DFT results

a-InGaZnO (In:Ga:Zn = 5:1:3), H on metal at an O vacancy holding two H (charge +2) / LAK on r²SCAN geometries (remark: such values missed their lab check, which had only other elements; a learned potential made the glass; some sites include a lasting rearrangement of the glass) / unsigned quadrupolar coupling C_Q of the ²H nucleus, average of 6 sites: 0.054 MHz / minimum magnitude of the ²H quadrupolar coupling constant C_Q over 6 sites: 0.046 MHz / max. absolute ²H QCC (C_Q, 6 sites): 0.066 MHz / site-to-site variation in the absolute ²H quadrupole coupling constant C_Q (1σ, 6 sites): 0.009 MHz
a-InGaZnO (In:Ga:Zn = 1:2:1), H on metal at an O vacancy holding one H (charge +1) / LAK on r²SCAN geometries (remark: such values missed their lab check, which had only other elements; a learned potential made the glass; some sites include a lasting rearrangement of the glass) / unsigned quadrupolar coupling C_Q of the ²H nucleus, average of 24 sites: 0.071 MHz / minimum magnitude of the ²H quadrupolar coupling constant C_Q over 24 sites: 0.042 MHz / max. absolute ²H QCC (C_Q, 24 sites): 0.092 MHz / site-to-site variation in the absolute ²H quadrupole coupling constant C_Q (1σ, 24 sites): 0.014 MHz / average absolute quadrupolar coupling constant C_Q of H-2, 8 sites bonded to 1 Ga: 0.077 MHz / size of the quadrupole coupling C_Q of ²H, mean over the 3 sites where it's bonded to 1 Ga and 1 Zn: 0.077 MHz
a-InGaZnO (In:Ga:Zn = 2:1:3), hydroxyl's H at an O vacancy holding two H (charge +2) / r²SCAN (remark: such values missed their lab check, which had only other elements; a learned potential made the glass; some sites include a lasting rearrangement of the glass) / unsigned quadrupolar coupling C_Q of the ²H nucleus, average of 7 sites: 0.215 MHz / minimum magnitude of the ²H quadrupolar coupling constant C_Q over 7 sites: 0.120 MHz / max. absolute ²H QCC (C_Q, 7 sites): 0.300 MHz / site-to-site variation in the absolute ²H quadrupole coupling constant C_Q (1σ, 7 sites): 0.066 MHz
amorphous Ga-Zn oxide (Ga:Zn = 2:1), hydroxyl's H at interstitial H (charge -1; with two electrons trapped on metals) / HSE06 on r²SCAN geometries (remark: such values missed their lab check, which had only other elements; a learned potential made the glass; some sites may ionize in a larger cell; some sites aren't minima in HSE06; most sites include a lasting rearrangement of the glass) / unsigned quadrupolar coupling C_Q of the ²H nucleus, average of 34 sites: 0.248 MHz / minimum magnitude of the ²H quadrupolar coupling constant C_Q over 34 sites: 0.168 MHz / max. absolute ²H QCC (C_Q, 34 sites): 0.314 MHz / site-to-site variation in the absolute ²H quadrupole coupling constant C_Q (1σ, 34 sites): 0.046 MHz / mean magnitude of the nuclear quadrupole coupling constant C_Q of ²H over the 9 sites whose O is bonded to 2 Ga: 0.260 MHz / absolute ²H quadrupole coupling constant C_Q, averaged over the 7 sites where the attached O is coordinated by 1 Ga and 1 Zn: 0.279 MHz